Computed values

[r2SCAN] Cu atom inserted into amorphous SrTiO₃, charge: +1, configurational average over supercells (remark: not checked against measurements; a learned potential made the glass): energy barrier to migrate 10 Å from the most stable site = 1.44 eV
[r2SCAN-D4//ωB97X-D3(BJ)] gas-phase dissociative electron attachment e⁻ + GaHMeCl → GaMeCl + H⁻ (remark: not checked against measurements): thermochemical threshold Eth(0 K) = 2.52 eV
[HSE06] interstitial molecular N₂ in amorphous indium gallium oxide (In:Ga = 1:1), at a site beside a void where it rests at charge 0 as an N2 molecule, with N bonded to In at 2.44 Å, and N bonded to In at 2.47 Å, Fermi level at the conduction band minimum, against N2 gas (remark: a learned potential made the glass; not checked against measurements; without dispersion; one site in one model; includes a lasting rearrangement of the glass): formation energy in charge state 0 = 2.31 eV
[transition-state theory on ωB97M-V//r2SCAN+rVV10] amorphous Si₃N₄ with surface densities of 4.3 NH₂ and 4.3 NH per nm², tricarbonyl(trimethylenemethane)ruthenium adsorbed on a full inhibitor layer of dichlorodimethylsilane (bound by SiMe2Cl2 + H* → SiC2H6Cl* + HCl; 2.6 per nm²), less one molecule per cell,, A = 1.16 nm² per cell (remark: not checked against measurements; one patch of a glass that a learned potential made; the slab has a lower form; with estimated vibrations): activation energy for molecular desorption from the Arrhenius equation at 250 °C = 0.54 eV, log10 k_des (k_des in s⁻¹) for desorption of the intact molecule at 150 °C = 11.1, log10 k_des (k_des in s⁻¹) for desorption of the intact molecule at 250 °C = 12.4
[r2SCAN+rVV10] HCl-treated bixbyite Y₂O₃(111) (bare before treatment, 1.5 HCl/nm² adsorbed), reaction HCl(g) → HCl(surface, split or whole), surface area of 1.94 nm² per cell (remark: not checked against measurements): avg. reaction energy, zero to current coverage = -3.40 eV, interval-averaged reaction energy (coverage from 0.5/nm² to the current coverage) = -3.33 eV
[r2SCAN on r2SCAN+rVV10 geometries] organosilicate glass (SiCOH) with one methyl group to three Si (modelled as Si30C10O55H30), one NH3 molecule, at one cell's lowest site, centred 2.22 Å from the nearest atom of the undisturbed glass, closest contact N to Si 2.01 Å (remark: not checked against measurements; the glass is a bond-switching model): binding energy of the dissolved species in the host (free gas as zero, negative if bound) = -0.16 eV
[LDA on rescaled PBEsol geometries] Rh in Fm-3m, (100) surface, unreconstructed (remark: not checked against measurements): surface energy γ = 3.04 J m-2
[ωB97M-V//ωB97X-D3(BJ)] fragmentation of gaseous FeCl₃⁺ to FeCl₂⁺ and a neutral Cl atom (remark: not checked against measurements; a ground state's spin is unsure; spin-contaminated): ΔE of dissociation at 0 K = 1.33 eV
[transition-state theory on optB88-vdW//r2SCAN+rVV10] a-SiO₂ slab with 4.1 surface OH per nm², reaction WF6 → WF5* + F* at a full inhibitor layer of (dimethylamino)trimethylsilane (bound by SiMe3(NMe2) + H* → SiC3H9* + C2H7N; 2.8 per nm²), less one molecule per cell,, 1.45 nm² supercell, gas pressure 10 Pa (remark: not checked against measurements; an unconfirmed saddle; one patch of a glass that a learned potential made; the product can fall back, so it assumes a further step that takes 1 s; the slab has a lower form; with estimated vibrations): log10 of the net rate per site in s⁻¹ at 250 °C, ignoring competing reactions = -7.5, log10 of the net rate per site in s⁻¹ at 400 °C, ignoring competing reactions = -9.0, log10 of the net rate per site in s⁻¹ at 550 °C, ignoring competing reactions = -9.9
[HSE06] interstitial H near the interface of Al2O3 on GaN(0001), 5.1 Å into the GaN from interface 2, the N face, (000-1), of GaN against Al2O3, bonded to 1 N at charge +1, bonded to 3 Ga at charge -1, Fermi level at the VBM of GaN, against H2 molecules (remark: one site in one model; not checked against measurements): defect formation energy in charge state +1 = -0.95 eV, defect formation energy in charge state 0 = 3.00 eV, defect formation energy in charge state -1 = 4.95 eV
[ωB97M-V//ωB97X-D3(BJ)] gaseous CaI, name: calcium monoiodide: Ca 4s weight in the excess-electron MO of the relaxed anion = 85 %, I 5p weight in the excess-electron MO of the relaxed anion = 4 %, contribution from outside the free atoms' occupied shells to the extra electron's orbital in the optimised anion = 9 %, excess-electron orbital RMS radius (optimised anion) = 2.8 Å
[ωB97M-V/SMD//B3LYP-D4] In-N bond breaking by H2O in the water-solvated InCl₂(H₂O)-NH₂ cluster model of InN, 3 extra explicit H2O, pure water, hydrolysis reaction (remark: this method missed its lab check; includes the metal's uptake of water; the metal may hold too few waters): Gibbs free energy of the reactant complex relative to the separated reactants at 25 °C = -11.1 kJ/mol, Gibbs free energy of activation for In–N bond cleavage at 25 °C relative to the separated reactants = 41.8 kJ/mol, ΔG of the product complex vs. separated reactants (25 °C) = 10.8 kJ/mol
[DD-PBE0] interstitial fluorine in amorphous indium gallium zinc oxide (In:Ga:Zn = 5:1:3), site occupied as fluoride at defect charge -1, F lying 2.17 Å from one In and 2.20 and 2.23 Å from two Zn cations, electron chemical potential at the CBM, ½F₂ reference state (remark: a learned potential made the glass; not checked against measurements; one site in one model): formation energy in charge state -1 = -3.07 eV
[r2SCAN] the 180° domain wall on (21-30) in wurtzite ZnO, an IDB* with a kink every 2½ cells, whose step moves those kinks, at -4% biaxial strain across the polar axis (remark: not checked against measurements): domain wall formation energy per unit area = 242.6 mJ/m², DW migration barrier (whole wall, one step) = 146.3 mJ/m², ΔP (across the wall) = 205.4 μC cm⁻²
[HSE06] near-interface O vacancy in GeO₂/Ge(001), 2-coordinated site (all Ge) in amorphous GeO₂, 3.5 Å away from interface 2 (remark: one site in one model; one charge is only metastable; this method missed its lab check; includes rebonding): mass-weighted atomic displacement on charge capture or emission, ΔQ (+2/0) = 30.6 amu^½ Å
[PBEsol ΔSCF on HSE06 geometries] (001)Si/SiO₂ structure (model no. 2), Si atom (bonded to 3 Si at 2.35 to 2.41 Å; 0.0 Å from the defect's centre; 0.9 Å into the Si from the interface) at a Si dangling bond (backed by three Si, a model of the Pb1 centre) (charge -1; 0.9 Å into the Si from the interface) in a stack (remark: atoms' shifts narrowly missed their lab check; one small model of the interface; the frozen core made Si's shifts 12% too large in test molecules): ΔBE(Si 2p) vs. the interior mean of defect-free Si = -1.30 eV, initial-state Si 2p CLS vs. the mean line of the defect-free Si interior = -1.31 eV, total minus initial-state Si 2p binding energy shift, both relative to the interior average of the defect-free Si = 0.01 eV
[r2SCAN+rVV10] short-circuited RhAl/BaTiO₃/RhAl (001) heterostructure with Rh-terminated RhAl and with BaTiO₃ in the tetragonal P4mm phase, 16 cation planes thick, ending in TiO2 below and BaO above, CsCl-type RhAl strained to fit the film, abrupt single-domain model, polarized toward the top interface (remark: not checked against measurements; the electrode is strained by up to 5.7%): zero-field out-of-plane polarisation of the structure at the centre of the film = 35.4 μC cm⁻², mid-film electric displacement = 35.6 μC cm⁻², mid-film strain along the film normal, referenced to bulk with identical in-plane lattice constants = 0.1 %
[HSE06] Ge on B's site beside a vacancy of N in free-standing monolayer h-BN (remark: such sites, shapes and spins missed their lab check): total spin magnetisation (q = 0) = 0.0 Bohr magnetons, nearest-neighbor Ge–N distance in charge state 0 = 1.88 Å, net Bader charge of Ge in the 0 charge state = 1.08 e, total spin magnetisation (q = -1) = 1 Bohr magnetons, nearest-neighbor Ge–N distance in charge state -1 = 1.92 Å, net Bader charge of Ge in the -1 charge state = 0.88 e
[LAK with a full core hole on r2SCAN geometries] amorphous indium gallium zinc oxide with an atomic ratio of In:Ga:Zn = 1:3:2, O atom (neighbours Ga at 1.93 Å (which has 4 O), Zn at 1.99 Å (4 O), Zn at 2.01 Å (4 O), In at 2.32 Å (5 O)), pristine structure from quench run 1, 1 eV line broadening, absolute energy scale set by the measured peak of ZnO (remark: such values missed their lab check; a learned potential made the glass): X-ray absorption onset E_onset at the O K edge (0.25 Mb criterion) = 532.20 eV, centre of gravity of the oxygen K-edge X-ray absorption spectrum over 528–548 eV = 538.30 eV, position of the 1st of 3 absorption peaks at the O K edge = 535.0 eV, hν at the 2nd of 3 O K-edge absorption maxima = 540.5 eV, photon energy at the 3rd of 3 O K-edge absorption maxima = 545.7 eV
[r2SCAN on r2SCAN+rVV10 geometries] Mo(110)-(2×1) with 0.5 ML of O in threefold hollow sites, Mo atom (in C5MoO5; bonded to 5 C, and to O of the surface) of reacted Mo(CO)6 (split into C5MoO5 (on Mo and O) and CO (on Mo)), θ = 0.89 nm⁻² (remark: other products may be lower): Bader effective charge of molybdenum in the ground state = 1.42 e, Bader charge of Mo with the core hole (hole charge included) = 1.09 e, adsorbate's uptake of Bader electrons in response to core ionisation (overstates the charge transfer) = 0.93
[scalar-relativistic PBE0] isolated neutral Be–Te diatomic system, lowest state found, impact parameter b = 0, vs. Ecm (remark: not checked against measurements): minimum interatomic separation R_min in a collision at 1000 eV = 0.3746 Å, minimum interatomic separation R_min in a collision at 3000 eV = 0.2333 Å
[r2SCAN] defect complex of an oxygen vacancy and an added sulfur atom near the a-SiO₂/a-InGaZnO₄ heterointerface (model 2), at a depth of 6.6 Å in amorphous InGaZnO₄ from interface 1 (remark: one site in one model; shallow levels aren't counted): lowest-formation-energy charge state with the Fermi level at the valence band edge of amorphous InGaZnO₄ = 2 e, charge state of lowest formation energy at the conduction band minimum of amorphous InGaZnO₄ = 0.00 e
[r2SCAN+rVV10] one vanadium atom on an unsupported 1T-phase SnS₂ monolayer with one sulfur vacancy on the upper side, at the minimum-energy position: out-of-plane position relative to the sheet centre plane = -0.06 Å, V Bader charge = 1.37 e, V magnetic moment (Hirshfeld) = 2.32 Bohr magnetons, total spin moment of the cell = 3 Bohr magnetons, shortest V-S distance = 2.42 Å, shortest V-Sn distance = 3.03 Å
[scalar-relativistic r2SCAN] isolated neutral As–Y diatomic system, spin-polarized (unrestricted), lowest state found: excess of α over β electrons at an interatomic distance of 1.3 Å = 2, excess of α over β electrons at an interatomic distance of 1.4 Å = 2, excess of α over β electrons at an interatomic distance of 1.5 Å = 2, excess of α over β electrons at an interatomic distance of 1.6 Å = 2, excess of α over β electrons at an interatomic distance of 1.8 Å = 2, excess of α over β electrons at an interatomic distance of 2 Å = 0.00
[a collision-limit estimate on ωB97M-V//PBE0-D3(BJ)] gas-phase reaction B(NMe2)2 → B(NMe2) + NMe2 (remark: not checked against measurements): log10 k∞ (s⁻¹), upper bound, 200 °C = -15.1, log10 k∞ (s⁻¹), upper bound, 300 °C = -9.2, log10 k∞ (s⁻¹), upper bound, 400 °C = -5.0
[harmonic transition-state theory on optB88-vdW//rev-vdW-DF2] reaction cyclo[CH(SiI2)CHCHCHCH]* → cyclo[CH(SiI)CHCHCHCH]* + I* on Si-terminated TiSi(210) (axes b < c < a) (remark: the same calculation in rev-vdW-DF2 missed its lab check on barriers): log10(k1/s⁻¹), forward step, T = 200 °C = 12.3, log10(k1/s⁻¹), forward step, T = 300 °C = 12.3, log10(k1/s⁻¹), forward step, T = 400 °C = 12.3, lg(k_rev/s⁻¹) at 300 °C, site-normalised, unit coverages = 11.1
[r2SCAN] GaAs (F-43m) with 6.25% of the Ga atoms replaced by Sn (1.4×10²¹ cm⁻³), neutral dopants on a regular lattice, r2SCAN cell of the dopant-free crystal (remark: the same calculation in HSE06 missed its lab check): spin-orbit-induced relative change in m*_opt of the undoped host at equivalent rigid-band electron doping = 0.0 %
[RPBE//r2SCAN+rVV10] clean Ge(001)-2×1, reaction Sn (adatom) + Ge (top layer) → Sn (top layer) + Ge (adatom) (an adatom's exchange into the top layer), 2.56 nm² cell (remark: not checked against measurements): reaction energy ΔE = 0.33 eV, E_rxn to the product, at the best site located = 0.14 eV
[DD-PBE0 on HSE06 geometries] rock-salt MgO, N(O) center, charge state +1, total spin 1, approximate point group D3d (remark: such values missed their lab check; not corrected for spin contamination): ZFS parameter D (spin-spin only) = 40252 MHz, magnitude of the spin-spin contribution to the fine-structure parameter E = 0.00 MHz
[r2SCAN] Ta at the coincidence interface of Ru(0001) with bcc Ta(110), 1 solute per 0.76 nm², 6:5 surface unit cell match, twist angle 19.5°, Ta strain 0.2% and -1.8% (remark: not checked against measurements; an idealized interface, with no sites tried inside the Ta): E_seg at the most favorable segregation site, relative to a substitutional site in bulk Ru (negative if bound) = -0.17 eV
[detailed balance with unit sticking on optB88-vdW//rev-vdW-DF2] CH3C(CH2)NH2 adsorbed on Cu(111) (remark: the same calculation in rev-vdW-DF2 missed its lab check on binding energies): log10(k_des/s⁻¹) at 200 °C = 7.5, log10(k_des/s⁻¹) at 300 °C = 9.0, log10(k_des/s⁻¹) at 400 °C = 10.1
[r2SCAN] amorphous HfO2 between TiN(001) electrodes with 5.2 more O per nm², added O atom (bonded to 2 Ti at 1.87 to 1.90 Å and 1 Hf at 2.09 Å; 1.5 Å into the amorphous HfO2 from the electrode's outer plane) at interstitial O (1.5 Å into the amorphous HfO2 from the electrode's outer plane) in a stack (remark: one small model of the interface; the stack has a lower, rebuilt form; includes a wider rearrangement of the stack; atoms move off their sites): Bader atomic charge QB(O) in the electronic ground state = -1.14 e, number of electrons gained by the core-ionized atom in bands within ~1 eV of EF = 0.00